First-principles data

Crystal & Space group & Method & Atomic volume [Å^3/atom] \\
\hline
monoclinic SnTaSbO6 & C2 & MACE-MPA-0 (machine-learned potential) & 14 \\